We ran r2SCAN+rVV10 on Hg<sub>2</sub>Al<sub>4</sub>Po<sub>3</sub>Te<sub>5</sub> in Pm and found that its energy of formation is -0.33 eV/atom.